* Tl3CeI7 [Cm]: r2SCAN+rVV10 volume per atom 41 A^3/atom
* BaInGe [P3m1]: r²SCAN ε_2^inter(3 eV) 13, ε_2^inter(5 eV) 7.6
* Sr3Y3MgS8 [R-3m]: r2SCAN+rVV10 first-neighbor distance r(Mg–S) 2.68 Å, first-neighbor distance r(Y–S) 2.75 Å, first-neighbor distance r(Sr–S) 2.93 Å
* C₁₄H₈Br₂F₂O₂ [P2₁/c]: r2SCAN+rVV10 E_hull 342 meV atom⁻¹, E_coh 5.09 eV per atom, theoretical density 2.11 g/cm³